First-principles data

compound & case & method & remark & result \\
\hline
TiN(111) surface with a full O monolayer at bulk-continuation N sites, one in three O present as O-H & reaction O-H* + Mo(NtBu)2(NMe2)2 → O-Mo(NtBu)2(NMe2)* + HNMe2 (with further changes of bonds; Mo(NtBu)2(NMe2)2 = bis(tert-butylimido)bis(dimethylamido)molybdenum), 1.62 nm² cell & RPBE//r2SCAN+rVV10 & not checked against measurements; a structure isn't fully relaxed; other bonds change too & energy of the adsorbed products relative to the separated reactants 0.36 eV; reaction energy for desorption of the gaseous product -0.60 eV \\
amorphous InGaZnO$_{4}$ surface bearing 6.9 OH groups per nm² & reaction [C6H5N]H* + Ru(EtCp)2 → [C6H5N]Ru(EtCp)* + EtCpH (Ru(EtCp)2 = bis(ethylcyclopentadienyl)ruthenium) at a full inhibitor layer of aniline (bound by aniline + OH* → C6H6N* + H2O; 4.3 per nm²), less one molecule per cell,, 1.16 nm² cell, gas at 10 Pa & transition-state theory on optB88-vdW//r2SCAN+rVV10 & not checked against measurements; a higher saddle may lie on the way; crowded by its periodic images; one patch of a glass that a learned potential made; the slab has a lower form; with estimated vibrations & log10 of the surface reaction rate constant relative to the adsorbed state, k in s⁻¹, T = 250 °C -26.0 \\